Task: estimate the PBEsol result for Al₆P₃AsSb₂ [P3m1, No. 156] (+1% [0001] uniaxial strain) (remark: without LO-TO splitting).
Answer: highest zone-center phonon frequency 423 cm⁻¹